DFT results

Ba2WMoO8 (space group I-4)
functional: r²SCAN
shear modulus of elasticity: 25.9 GPa
Young modulus: 68.5 GPa
Poisson's ratio (μ): 0.32
D_calc: 5.62 g/cm^3
hydrostatic bulk modulus: 63.0 GPa
elastic anisotropy index Aᵁ: 0.64

SrAg10Zn2 (space group Fmmm)
functional: r²SCAN
L* (CIELAB colour): 93
color coordinate a*: 0.00
CIELAB yellow-blue coordinate b*: 3
colour coordinate C* (CIELAB): 3

Lu2SnCl2 (space group No. 164)
functional: HSE06
calculated E_gap with SO coupling: 0.00 eV

Pb2OClF (space group Cmme)
functional: r²SCAN
shear modulus of elasticity: 15.7 GPa
Young modulus: 41.6 GPa
Poisson's ratio (μ): 0.32
D_calc: 7.65 g/cm^3
hydrostatic bulk modulus: 38.2 GPa
elastic anisotropy index Aᵁ: 1.2

YTaON2 (space group No. 1)
functional: r²SCAN
ΔE_f: -2.25 eV per atom

La2In3Ga (space group No. 69)
functional: r²SCAN
C_abs/V of a small sphere in water (400–700 nm): 15 μm²/μm³
C_abs/V of a small sphere in water (700–1350 nm): 4.9 μm²/μm³

Y2HfO5 (space group No. 62)
functional: HSE06
calculated lowest direct bandgap: 5.56 eV
calculated E_gap with SO coupling: 5.54 eV
calculated smallest direct gap including spin–orbit coupling (SOC): 5.56 eV

HfMnNi6 (space group P63/mmc)
functional: r²SCAN
average Hf Bader charge: 1.57 e
average Mn Bader charge: 0.75 e
average Ni Bader charge: -0.39 e